Computed values

C2/m Ni3Sn4(001) on I4/mmm TiAl3(001) | r²SCAN+rVV10 | work of separation 2.81 J/m^2 | shortest interatomic distance across the interface 2.34 angstrom | Φ(Ni₃Sn₄) − Φ(TiAl₃) 0.0824 eV
orthorhombic ZnSiN₂ (010) on zinc-blende BN (100) | r²SCAN+rVV10 | work of separation 4.53 J/m^2 | shortest interatomic distance across the interface 1.41 angstrom | potential step due to the interface dipole 0.370 eV
cubic CaTe (100) on marcasite-type OsSb₂ (110) | r²SCAN+rVV10 | work of separation 0.525 J/m^2 | shortest interatomic distance across the interface 3.10 angstrom | potential step due to the interface dipole -0.401 eV
cubic RbCl (100) on cubic BaS (100) | r²SCAN+rVV10 | work of separation 0.562 J/m^2 | shortest interatomic distance across the interface 3.24 angstrom | potential step due to the interface dipole -0.563 eV
cubic LaZn (110) on hexagonal CuS (0001) | r²SCAN+rVV10 | work of separation 3.43 J/m^2 | shortest interatomic distance across the interface 2.40 angstrom | Φ(LaZn) − Φ(CuS) -0.627 eV
cubic SrO (100) on cubic BeSe (100) | r²SCAN+rVV10 | work of separation 1.74 J/m^2 | shortest interatomic distance across the interface 1.53 angstrom | potential step due to the interface dipole -3.20 eV
cubic Ti₂C (110) on cubic BaZrO₃ (110), lattice match 2 | r²SCAN+rVV10 (remark: this method failed a lab check: work of separation) | work of separation 3.47 J/m^2
Fm-3m ScSe(100) on P63/mmc BN(0001) | r²SCAN+rVV10 (remark: this method failed a lab check: work of separation) | work of separation 0.338 J/m^2
loellingite FeAs₂ (010) on tetragonal SnO₂ (100) | r²SCAN+rVV10 | work of separation 1.19 J/m^2 | shortest interatomic distance across the interface 1.77 angstrom | potential step due to the interface dipole -1.14 eV
hexagonal Co (0001) on tetragonal TiAlN₂ (001) [rock salt (100)] | r²SCAN+rVV10 | work of separation 3.26 J/m^2 | shortest interatomic distance across the interface 2.11 angstrom | Φ(Co) − Φ(TiAlN₂) 3.50 eV
F-43m InP(110) on Fm-3m Li2S(110) | r²SCAN+rVV10 | work of separation 1.19 J/m^2 | shortest interatomic distance across the interface 2.48 angstrom | potential step due to the interface dipole 1.04 eV
F-43m GaAs(100) on P-3m1 Ba3MgNb2O9(01-11), fit 3 | r²SCAN+rVV10 | work of separation 1.21 J/m^2 | shortest interatomic distance across the interface 1.87 angstrom | potential step due to the interface dipole 0.635 eV